With r²SCAN, we obtain for orthorhombic LaPt in Cmcm, No. 63 a density of 10.96 g/cm3, an E_hull (compound itself excluded from the hull) of -78 meV per atom, a cohesive energy per atom of 6.08 eV/atom and a density of states at the Fermi level of 0.74 per eV per atom. Calculations on cubic Tm3In in Pm-3m, No. 221 with r²SCAN yield a density of 9.57 g/cm3, an E_hull (compound itself excluded from the hull) of 22 meV per atom and a density of states at the Fermi level of 0.87 per eV per atom.